Calculated properties

Task: estimate the ωB97X-D3(BJ) result for the product-complex minimum on the gas-phase potential energy surface for the protolysis SiH3N(CH3)2 + H2O2 → SiH3OOH + HN(CH3)2 (singlet spin state).
Answer: Si–N distance (bond broken in the reaction) 4.12 Å, Mayer bond order of the reaction's scissile Si–N bond 0.00, H–O distance (bond broken in the reaction) 3.84 Å, Mayer bond order of the reaction's scissile H–O bond 0.00, distance between the Si and O atoms that become bonded in the reaction 1.67 Å and Mayer bond order (MBO) of the Si–O bond created during the reaction 1.18